Task: estimate the r2SCAN+SOC result for the Ge_{Al} defect in hexagonal TiPtAl (P6₃/mmc, no. 194) (substituted fraction x = 1/12).
Answer: electronic density of states near the Fermi level (within about 0.4 eV) 0.686 states/eV per atom